First-principles data

Q: What does a mean-field microkinetic model on rev-vdW-DF2 (worse than guessing on published processes) give for thermal ALD of Mo on Mo(110) from MoO2(acac)2, then H2O (doses: 10 Pa for 2 s then 100 Pa for 10 s, with 5 s purges, acac: acetylacetonate) (remark: this model missed its lab check; the model has no sink for the precursor's carbon, so any that stays limits growth; saturation is unsure, as dense layers rebuild the surface; no growth of Mo, with solid C favoured; that may be false, as this functional puts deposition too far uphill)?
A: The net Mo growth per cycle (200 °C) is 0.00 atoms/nm².

Q: What does a mean-field microkinetic model on r2SCAN+rVV10//rev-vdW-DF2 (worse than guessing on published processes) give for the Mo(N(CH3)2)4/purge/SiH3CH3/purge thermal ALD process for Mo3Si on Mo3Si(110) (Si termination) (doses: 10 Pa for 2 s then 100 Pa for 10 s, with 5 s purges) (remark: this model missed its lab check; growth from the precursor alone may be false; the model has no sink for the precursor's carbon, so any that stays limits growth; saturation is unsure, as dense layers rebuild the surface; no growth of Mo3Si, with solid C favoured; that may be false, as this functional puts deposition too far uphill; the precursor alone deposits more if its residues can form a compound)?
A: The net Mo growth per cycle (300 °C) is 0.00 atoms/nm², the net Si growth per cycle (300 °C) is 0.00 atoms/nm², the net Mo growth per cycle (400 °C) is 0.00 atoms/nm² and the net Si growth per cycle (400 °C) is 0.00 atoms/nm².